According to optB88-vdW, WTiRh6 (P-6m2, no. 187) has a DOS near EF (about ±0.2 eV) of 0.711 states/eV per atom.